Calculated properties

| compound | system | theory | remark | thermodynamic charge-state transition energy (+1/-1) measured from the valence band top of amorphous In2O3 [eV] |
|---|---|---|---|---|
| substitutional indium (In_Hf) near the interface in an amorphous HfO2-on-In2O3 stack, both layers amorphous | at a depth of 1.3 Å in amorphous HfO2 from interface 1, 6-fold coordinated by O | TASK | one site in one model; involves a charge at which the stack's own anions bond to each other; not converged with the cell's size; the same calculation in HSE06 missed its lab check | 0.62 |